formula; symmetry; case; theory; remark; result
ordered PbZr₀.₅Ti₀.₅O₃; R3m, no. 160; W_Ti defect; r2SCAN with HSE06 band edges; a further charge may be stable; "highest stable charge 2 e; lowest stable charge 0.00 e"
clean Mo(110); -; ordered monolayer of the alkyne C14H26 (R-C≡CH → RCC* + ½ H2, R = dodecyl); BEEF-vdW on rev-vdW-DF2 geometries; this kind of calculation missed its lab check; packing density with the lowest energy per molecule (out of 3.58, 4.09 and 4.77) 3.58 molecules/nm²
tetragonal (P42/nmc) HfO₂ co-doped with Al on 12.5% and Ti on 6.25% of the cation sites, with compensating vacancies on 3.12% of the O sites; -; cell and ions relaxed to zero stress, single Hf₂₆Al₄Ti₂O₆₂ SQS cell; r2SCAN+rVV10; the tetragonal cell is distorted, and is tetragonal only on average; volume per cation site 32.43 Å³
loss of CO from Ru(CO)₄(OH₂) to give Ru(CO)₃(OH₂) in the gas phase; -; -; r2SCAN-D4//ωB97X-D3(BJ); not checked against measurements; bond dissociation energy at 0 K 1.24 eV